Simulation summary

tetragonal Mn2FeAl3 (P4/mmm) by SevenNet-l3i5 (machine-learned potential) → cell volume per atom 12.7 Å3/atom